Calculated properties

α-cristobalite SiO2(101) with 4.9 single silanols per nm², band of the O-H stretch of weakly hydrogen-bonded OH bonded to Si (the higher in wavenumber of 2 such; 2 modes per cell) at the reacting site before the step O-SiMe3* + AlMe3 → O-AlMe2* + SiMe4 (earlier: SiMe3(NMe2) binds at O-H and loses NMe2 as HNMe2), 1.6 nm² cell / DFT (PBEsol) (remark: such values missed their lab check in r2SCAN+rVV10) / intensity-weighted band center in the harmonic approximation: 3574 1/cm